Within optB86b-vdW, orthorhombic AgC₂N₃ (Pnma) is found to have a calculated smallest direct gap of 3.633 eV.
Within r²SCAN+D3(BJ), triclinic C₇H₆ClNO₄S (P-1) (uniaxial ε_[001] = -1.5%, ε⊥ = 0) is found to have a calculated smallest direct gap of 2.970 eV.
Within PBEsol, tetragonal Sc₅MnPd₄ (P4/mmm) (ferromagnetic) is found to have an average DOS within approximately ±0.4 eV of the Fermi level of 0.807 states/eV per atom and a spin polarization P close to the Fermi level of -26.14 %.
orthorhombic Cu₂CdGeS₂Te₂ (Fmm2) (uniaxial ε_[001] = +1.5%, ε⊥ = 0) was studied in SOGGA, where its elastic strain energy equals 1.148 meV atom⁻¹ and its uniaxial stress σ (positive in tension) equals 1.194 GPa.